{"formula": "defect chalcopyrite CdAl2Te4", "xc": "HSE06", "theoretical bandgap [eV]": 2.53}
{"formula": "NiCr2SiO6", "sg": "No. 2", "xc": "r²SCAN+U", "E_form [eV/atom]": -2.25}
{"formula": "thallium niobium telluride TlNbTe2", "sg": "No. 164", "xc": "r²SCAN", "average volume per atom [Å³/atom]": 28.3}
{"formula": "Li2SiTeO6", "sg": "No. 34", "xc": "r²SCAN+rVV10", "E_form [eV/atom]": -2.10}
{"formula": "RbTlO2", "sg": "R-3m", "xc": "HSE06", "theoretical direct band gap [eV]": 2.20, "ρ [g cm⁻³]": 8.02, "energy above the convex hull of competing phases [meV/atom]": -33}
{"formula": "TiMnNi2Sb2", "sg": "I-42d", "xc": "PBE", "average volume per atom [Å³/atom]": 17.5}
{"formula": "TlTaB2O6", "sg": "No. 31", "xc": "HSE06", "theoretical bandgap [eV]": 5.09}
{"formula": "rubidium lithium lutetium fluoride Rb2LiLuF6", "sg": "No. 166", "xc": "HSE06", "total magnetic moment per atom [μB per atom]": 0.00}
{"formula": "Be6B2C3", "sg": "No. 164", "xc": "r²SCAN", "ρ [g cm⁻³]": 2.52, "cohesion energy [eV/atom]": 5.37, "density of states at the Fermi level [per eV per atom]": 0.018}
{"formula": "monoclinic AlNbO4", "xc": "PBE", "total magnetic moment per atom [μB per atom]": 0.00}
{"formula": "thallium copper bromide TlCu2Br3", "sg": "No. 63", "xc": "r²SCAN+rVV10", "ρ [g cm⁻³]": 6.08, "cohesion energy [eV/atom]": 3.04}
{"formula": "vanadium gold carbide V3AuC", "sg": "No. 221", "xc": "r²SCAN", "ρ [g cm⁻³]": 9.30, "cohesion energy [eV/atom]": 5.39, "density of states at the Fermi level [per eV per atom]": 0.31}
{"formula": "LiVO(PO4)", "sg": "Cmme", "xc": "r²SCAN+U", "average volume per atom [Å³/atom]": 10.9}
{"formula": "ordered Cs0.5Rb0.5MgF3", "sg": "No. 225", "xc": "r²SCAN0", "theoretical direct band gap [eV]": 10.44, "ρ [g cm⁻³]": 4.56, "energy above the convex hull of competing phases [meV/atom]": 35}
{"formula": "BaBeSiO4", "sg": "P63", "xc": "PBE", "average volume per atom [Å³/atom]": 13.3}
{"formula": "ordered Hg0.75Zn0.25Cl", "sg": "No. 2", "xc": "HSE06", "theoretical bandgap [eV]": 2.53}
{"formula": "BiVI5Br", "sg": "Cc", "xc": "r²SCAN+rVV10", "largest atomic magnetic moment [μB]": 1.89, "μ_0M_s [T]": 0.08, "E(lowest non-FM order) − E(FM) [meV per magnetic atom]": 5}
{"formula": "magnesium nickel titanium oxide MgNiTi2O6", "sg": "No. 146", "xc": "r²SCAN+U", "ρ [g cm⁻³]": 4.48, "energy above the convex hull of competing phases [meV/atom]": -3}
{"formula": "strontium chromium ruthenium oxide Sr2CrRuO6", "sg": "No. 36", "xc": "r²SCAN", "average volume per atom [Å³/atom]": 12.3}
{"formula": "Cu2Ni(CN)3", "sg": "No. 36", "case": "compare: elements", "xc": "RPBE", "RPBE equilibrium volume [Å³/atom]": 12.67, "energy of formation E_f at the RPBE level [eV/atom]": 0.545, "maximum local magnetic moment (RPBE) [μB]": 0.81}
{"formula": "Mg3Rh", "sg": "P63/mmc", "xc": "r²SCAN", "E_form [eV/atom]": -0.29}
{"formula": "Mn4NBr5", "sg": "No. 2", "xc": "r²SCAN+U+rVV10", "largest atomic magnetic moment [μB]": 4.23, "μ_0M_s [T]": 0.00, "E(lowest non-FM order) − E(FM) [meV per magnetic atom]": -127}
{"formula": "PbAs2S12", "sg": "No. 1", "xc": "PBE", "total magnetic moment per atom [μB per atom]": 0.00}
{"formula": "lead zinc fluoride Pb2ZnF6", "sg": "No. 159", "xc": "PBEsol", "average volume per atom [Å³/atom]": 14.1}
{"formula": "NiMnS2", "sg": "R-3m", "xc": "r²SCAN", "E_form [eV/atom]": -0.64}
{"formula": "silver phosphide Ag3P11", "sg": "No. 8", "xc": "r²SCAN", "total magnetic moment per atom [μB per atom]": 0.00}
{"formula": "ScMgIn intermetallic", "sg": "No. 156", "case": "(10-11) slab", "xc": "r²SCAN", "surface energy σ [J m-2]": 1.07}
{"formula": "Na3MoRh2As3", "sg": "P21/m", "xc": "r²SCAN", "total magnetic moment per atom [μB per atom]": 0.00}
{"formula": "BiTeBr", "sg": "No. 156", "xc": "r²SCAN with spin-orbit coupling", "spin splitting at the top of the valence band with the r2SCAN meta-GGA [meV]": 166, "Rashba parameter at the VBM (r2SCAN) [eV Å]": 2.04, "uniaxial share of the spin texture around the valence band maximum, calculated with r2SCAN [%]": 50, "overall proportion of VBM spin polarization along one axis from r2SCAN [%]": 50, "r2SCAN spin splitting at the conduction band minimum [meV]": 131}
{"formula": "bismuth indium selenide Bi3InSe6", "sg": "No. 160", "xc": "r²SCAN+rVV10", "average volume per atom [Å³/atom]": 28.1}
{"formula": "rubidium gallium antimonide RbGaSb2", "sg": "No. 9", "xc": "r²SCAN+rVV10", "total magnetic moment per atom [μB per atom]": 0.00}
{"formula": "CsGdGeS4", "sg": "No. 4", "xc": "r²SCAN+rVV10", "total magnetic moment per atom [μB per atom]": 0.00}